Computed values

Task: estimate the r2SCAN+rVV10 shifted to the HSE06 gap result for C₅H₈LiNO₄ in No. 19.
Answer: long-wavelength refractive index 1.60, high-frequency dielectric constant 2.55, index of refraction at 589 nm 1.61, birefringence Δn at long wavelengths 0.062, birefringence value (Δn) at λ = 589 nm 0.067 and Abbe number V_d 57

Task: estimate the r2SCAN+rVV10 shifted to the HSE06 gap result for Bi₃CsSe₅ in No. 62.
Answer: long-wavelength refractive index 3.40, high-frequency dielectric constant 11.6, index of refraction at 589 nm 4.41, birefringence Δn at long wavelengths 0.425, birefringence value (Δn) at λ = 589 nm 1.029 and energy at which direct absorption first reaches 1 per micrometre 1.64 eV